DFT results

PBE+D3(BJ) run on Al2SeS in P-6m2, no. 187, (0001) plane strained biaxially by -2.25% finished: strain component in the direction normal to (0001) = 1.088 %